Simulation summary

| Crystal | Case | Method | Remark | Activation barrier (from the adsorbed state) [eV] | Transition-state energy (relative to the separated reactants) [eV] | Reverse barrier (from the adsorbed products) [eV] | Overall barrier (largest rise from any state to a later one, desorption included) [eV] |
|---|---|---|---|---|---|---|---|
| α-cristobalite SiO2(101) with 4.9 Q3 silanols (single Si-OH) per nm² | reaction O-HfBr3* + NH3 → O-HfBr2(NH2)* + HBr (co-reactant's ligand exchange; following O-H* + HfBr4 → O-HfBr3* + HBr; the grafted Hf is bonded to one O and one OH of the surface), 1.63 nm² slab cell | RPBE//r²SCAN+rVV10 | r2SCAN+rVV10 missed its lab check on barriers | 1.84 | 1.11 | 0.47 | 1.84 |